{"compound": "Sc3Rh2Si3", "space_group": "Cmcm", "method": "DFT-r2SCAN", "interband ε2 (3 eV)": 12, "interband ε2 (5 eV)": 8.6}
{"compound": "CdHg2Th", "space_group": "Fm-3m", "method": "DFT-r2SCAN", "permittivity at 633 nm (ε1)": -5.6, "permittivity at 633 nm (ε2)": 16}
{"compound": "BiInS3", "space_group": "Pnma", "method": "r2SCAN+rVV10", "elastic constant (C11) [GPa]": 59.1, "elastic constant (C12) [GPa]": 29.6, "elastic constant (C13) [GPa]": 32.4, "elastic constant (C22) [GPa]": 95.1, "elastic constant (C23) [GPa]": 24.7, "elastic constant (C33) [GPa]": 69.1}
{"compound": "Ba4FePu3O12", "space_group": "P-1", "method": "r2SCAN+U", "electrons per atom (filled shells, Pu 5f)": 4.8, "band centre from the valence band top (filled shells, Pu 5f) [eV]": -1.67, "electrons per atom (filled shells, O 2p)": 4.9, "band centre from the valence band top (filled shells, O 2p) [eV]": -2.87}
{"compound": "Li2Pb2S6U", "space_group": "C2/m", "method": "r2SCAN+rVV10", "electron density of states mass [m_e]": 32, "effective density of conduction states at 300 K [per cm³]": 4.5e+21, "distance to the next conduction band [eV]": 0.25, "hole mass [m_e]": 0.94, "hole density of states mass [m_e]": 4.0, "effective density of valence states at 300 K [per cm³]": 2e+20}
{"compound": "Hf2Al3Ge3", "space_group": "P-4m2", "method": "DFT-r2SCAN", "states at Fermi level with spin-orbit coupling [per eV per atom]": 0.39}
{"compound": "NbRu2V3", "space_group": "Cmmm", "method": "DFT-r2SCAN", "plasma frequency [eV]": 4.54, "rms Fermi velocity [×10⁵ m/s]": 4.43, "resistivity times mean free path [×10⁻¹⁶ Ω m²]": 12.3, "lowest plasma frequency [eV]": 4.03, "highest plasma frequency [eV]": 4.80, "resistivity times mean free path along best axis [×10⁻¹⁶ Ω m²]": 11.0}
{"compound": "SrSc4S6", "space_group": "Cmcm", "method": "DFT-r2SCAN", "interband ε2 (0.5 eV)": 8.4, "interband ε2 (0.75 eV)": 7.7, "interband ε2 (1 eV)": 10, "interband ε2 (1.25 eV)": 5.8, "interband ε2 (1.5 eV)": 2.4, "interband ε2 (2 eV)": 1.3}
{"compound": "AsHfRh5", "space_group": "P4/mmm", "method": "DFT-r2SCAN", "permittivity at 633 nm (ε1)": 6.3, "permittivity at 633 nm (ε2)": 21}
{"compound": "La5RhTe4", "space_group": "I4/mmm", "method": "r2SCAN+rVV10", "resistivity times mean free path along worst axis [×10⁻¹⁶ Ω m²]": 87.8}
{"compound": "tungsten mononitride (WN)", "space_group": "Pnma", "method": "DFT-r2SCAN", "states at the Fermi level [per eV per atom]": 0.35}
{"compound": "Ag2F6Sc", "space_group": "Pnnm", "method": "DFT-r2SCAN", "volume [Å³ per atom]": 16}